{"compound": "monoclinic LaIrO4", "space_group": "P2_1/c", "method": "BLYP", "remark": "doubtful: it includes the strain energy of another functional's geometry", "enthalpy of formation [eV per atom]": -2.04}
{"compound": "InTeS2", "space_group": "R-3m", "method": "TM", "remark": "doubtful: it includes the strain energy of another functional's geometry", "enthalpy of formation [eV per atom]": -0.35}
{"compound": "monoclinic Sb2SSeTe", "space_group": "Pm", "method": "rev-vdW-DF2", "enthalpy of formation [eV per atom]": -0.26}
{"compound": "LaAu6", "space_group": "C2/c", "method": "DFT-PBEsol", "enthalpy of formation [eV per atom]": -0.44}
{"compound": "monoclinic InNbO4", "space_group": "C2", "method": "DFT (LDA)", "remark": "doubtful: it includes the strain energy of another functional's geometry", "enthalpy of formation [eV per atom]": -2.61}
{"compound": "Pd5Zn2Al", "space_group": "I4/mmm", "method": "BEEF-vdW", "remark": "doubtful: it includes the strain energy of another functional's geometry", "enthalpy of formation [eV per atom]": -0.55}
{"compound": "AgBi2O3F", "space_group": "P21/m", "method": "DFT (LDA)", "remark": "doubtful: it includes the strain energy of another functional's geometry", "enthalpy of formation [eV per atom]": -1.35}
{"compound": "Tl2PdHgCl6", "space_group": "C2/m", "method": "rSCAN", "remark": "doubtful: it includes the strain energy of another functional's geometry", "enthalpy of formation [eV per atom]": -0.90}
{"compound": "monoclinic NaMn3O6", "space_group": "C2/m", "method": "SCAN+rVV10", "remark": "doubtful: it includes the strain energy of another functional's geometry", "enthalpy of formation [eV per atom]": -2.16}
{"compound": "tetragonal LiGaS2", "space_group": "I-42d", "method": "WC", "enthalpy of formation [eV per atom]": -1.08}
{"compound": "tetragonal Na4InBr5", "space_group": "I4/m", "method": "DFT-HSE06", "enthalpy of formation [eV per atom]": -1.53}
{"compound": "KAgCO3", "space_group": "Ibca", "method": "SevenNet-0+D3(BJ) (machine-learned potential)", "enthalpy of formation [eV per atom]": -1.38}
{"compound": "tetragonal Mg2Cd2Hg4TeSe7", "space_group": "I4mm", "method": "DFT-r2SCAN", "enthalpy of formation [eV per atom]": -0.49}
{"compound": "CoPdNi2", "space_group": "I-4m2", "method": "DFT-PBEsol", "enthalpy of formation [eV per atom]": 0.05}
{"compound": "hexagonal Y3NiIn2Ga3", "space_group": "P-62m", "method": "BEEF-vdW", "remark": "doubtful: it includes the strain energy of another functional's geometry", "enthalpy of formation [eV per atom]": -0.50}
{"compound": "cubic In3Se4", "space_group": "Fd-3m", "method": "DFT (LDA)", "enthalpy of formation [eV per atom]": -0.47}
{"compound": "orthorhombic Sc6Ru3Ir2", "space_group": "Immm", "method": "MACE-MPA-0 (machine-learned potential)", "enthalpy of formation [eV per atom]": -0.68}
{"compound": "cubic Ta3NbRu12", "space_group": "Im-3m", "method": "GAM", "enthalpy of formation [eV per atom]": -0.15}
{"compound": "hexagonal Mg3La3AuIn2", "space_group": "P-62m", "method": "PET-OMat-S (machine-learned potential)", "enthalpy of formation [eV per atom]": -0.50}
{"compound": "tetragonal Zr4AgZn", "space_group": "P4/mmm", "method": "r2SCAN+D3(BJ)-ATM", "enthalpy of formation [eV per atom]": -0.16}
{"compound": "monoclinic Ba2Sr2HfSnS8", "space_group": "Pm", "method": "DFT-r2SCAN", "enthalpy of formation [eV per atom]": -1.90}
{"compound": "Sc2C3N6", "space_group": "C2/m", "method": "DFT-PBEsol", "enthalpy of formation [eV per atom]": -0.75}
{"compound": "orthorhombic GaTaO4", "space_group": "Pna2_1", "method": "MACE-MPA-0 (machine-learned potential)", "enthalpy of formation [eV per atom]": -2.58}
{"compound": "hexagonal BaLaZn4", "space_group": "P6/mmm", "method": "PET-OMAD-S (machine-learned potential)", "enthalpy of formation [eV per atom]": -0.26}
{"compound": "β-MoNi4", "method": "SevenNet-l3i5 (machine-learned potential)", "enthalpy of formation [eV per atom]": -0.12}
{"compound": "orthorhombic In2SeS", "space_group": "Pmn2_1", "method": "DFT-r2SCAN", "enthalpy of formation [eV per atom]": -0.68}
{"compound": "orthorhombic Sr3CaPd4P4", "space_group": "Pmm2", "method": "DFT-PBEsol", "enthalpy of formation [eV per atom]": -1.04}
{"compound": "Rb2PdF3Br", "space_group": "Amm2", "method": "vdW-DF3-opt1", "remark": "doubtful: it includes the strain energy of another functional's geometry", "enthalpy of formation [eV per atom]": -2.06}
{"compound": "tetragonal Ba3Ta2O7", "space_group": "I4/mmm", "method": "DFT-r2SCAN", "enthalpy of formation [eV per atom]": -3.09}
{"compound": "monoclinic Na4AlGaF10", "space_group": "C2/m", "method": "SevenNet-0+D3(BJ) (machine-learned potential)", "enthalpy of formation [eV per atom]": -2.99}
{"compound": "monoclinic HgIn2PbICl3", "space_group": "Cm", "method": "DFT (LDA)", "remark": "doubtful: it includes the strain energy of another functional's geometry", "enthalpy of formation [eV per atom]": -0.99}
{"compound": "Pd14BiPbAs4", "space_group": "Cmmm", "method": "DFT-r2SCAN", "enthalpy of formation [eV per atom]": -0.35}